Computed values

At the vdW-DF3-opt2 level, WO3 (P4/nmm) (remark: doubtful) shows a conduction-band effective mass of 0.25 m₀. Experiment gives WO3 (P21/c) an electron mass of 0.9 m_e (298 K, approximate value).

According to rVV10, monoclinic C5Cl8F4N2O (C2/c) has a conduction-band effective mass of 2.00 m₀.

According to r2SCAN+D3(BJ), monoclinic Al2SeS (P21/m) (on the lattice of Ga2SeS) (remark: doubtful) has a conduction-band effective mass of 0.43 m₀.

At the N12 level, rhombohedral In3Al2P3As2 (R3m) (-2.4% biaxial strain in the (0001) plane) shows a conduction-band effective mass of 0.09 m₀.

According to DFT (PBEsol), tetragonal Pb3Cd2S5 (I4/mmm) (+1.5% biaxial strain in the (100) plane) (remark: doubtful: the gap is so narrow that the bands may be inverted) has a conduction-band effective mass of 0.24 m₀.

According to hybrid DFT (HSE06), CsZnBiBr6 (P-31c) has a conduction-band effective mass of 0.99 m₀.

According to DFT-LDA, CdB2O4 (I4/m) (-2.4% uniaxial strain along [001]) has a conduction-band effective mass of 0.59 m₀.

According to DFT-LDA, Mg6S2Se3Te (Pm) has a conduction-band effective mass of 0.19 m₀.

At the GLLB-SC level, triclinic C24H22N2O4 (P-1) shows a conduction-band effective mass of 2.31 m₀.

According to rVV10, triclinic Pb4Cd2O4BrCl3 (P1) (-1.5% biaxial strain in the (010) plane) has a conduction-band effective mass of 0.49 m₀.

According to DFT (PBEsol), Ba4SbBr5 (C2/m) has a conduction-band effective mass of 0.70 m₀.

According to TASK, monoclinic Ga2SeS (Cm) has a conduction-band effective mass of 0.34 m₀.

At the DFT (PBEsol) level, tetragonal Na2MgTiS4 (I-42m) shows a conduction-band effective mass of 1.36 m₀.

According to TM, monoclinic CdPb2SnS4 (C2/m) has a conduction-band effective mass of 0.24 m₀.

According to DFT (r2SCAN), LiSc2BiO6 (R3) (-2.25% biaxial strain in the (0001) plane) (remark: doubtful) has a conduction-band effective mass of 0.79 m₀.

At the DFT-LDA level, SiH3F (P21/c) (+2.25% shear strain between [001] and [010]) shows a conduction-band effective mass of 1.10 m₀.

According to DFT (PBEsol), orthorhombic cadmium aluminum oxide (Imma) (on the lattice of CdFe2O4) has a conduction-band effective mass of 0.27 m₀.

At the DFT (PBEsol) level, CrGaB2O6 (R-3) (+2.25% uniaxial strain along [0001]) (remark: doubtful) shows a conduction-band effective mass of 2.75 m₀.

At the rVV10 level, triclinic C14H12O8S4 (P-1) (+2% biaxial strain in the (001) plane) (remark: doubtful) shows a conduction-band effective mass of 3.18 m₀.

At the DFT-LDA level, trigonal MgCd2HgSe4 (P3m1) (remark: doubtful: the gap is so narrow that the bands may be inverted) shows a conduction-band effective mass of 0.04 m₀.

At the DFT (r2SCAN) level, C4H8N10O8 (P-1) (+1.5% biaxial strain in the (001) plane) (remark: doubtful) shows a conduction-band effective mass of 5.19 m₀.

According to MGGAC, monoclinic InAlSe2 (C2/c) (remark: doubtful: the gap is so narrow that the bands may be inverted) has a conduction-band effective mass of 0.22 m₀.

At the PBEsol+D3(BJ) level, monoclinic Pb3Be3S2Se4 (Cm) (-0.75% uniaxial strain along [010]) shows a conduction-band effective mass of 0.59 m₀.

At the rev-vdW-DF2 level, Tl2O (R-3m) (+1.5% uniaxial strain along [11-20], other dimensions held) (remark: doubtful) shows a conduction-band effective mass of 0.16 m₀.